crystal; symmetry; method; elastic shear modulus [GPa]; elastic modulus (E) [GPa]
Ca3AlN; Pm-3m; DFT (r2SCAN); 39; 95
monoclinic ordered Cs₀.₂₅Na₀.₇₅GaSb₄; Pm, no. 6; r2SCAN+rVV10; 16; 40
monoclinic zirconium trisulphide; P2₁/m, no. 11; r2SCAN+rVV10; 26; 65
orthorhombic potassium metaantimonate; Cmcm, no. 63; DFT (r2SCAN); 61; 152
Hf(TeO3)2; R-3; r2SCAN+rVV10; 12; 29
rhombohedral Sn₇Sb₂Te₂; R3̄m, no. 166; DFT-PBEsol; 22; 57
rhombohedral Fe₃Ni₆S₈; R3m, no. 160; DFT (r2SCAN); 35; 93
cubic Sn₃As₄; P4̄3m, no. 215; DFT (r2SCAN); 25; 63
hexagonal CuTi₂C; P6₃/mmc, no. 194; DFT (r2SCAN); 37; 102
monoclinic RuFe₃B₁₆; P2/m, no. 10; DFT (r2SCAN); 190; 464
MgAl2SiAs4; Pmn21; DFT (r2SCAN); 38; 96
monoclinic NiCs₂Te₂; C2, no. 5; r2SCAN+rVV10; 5; 13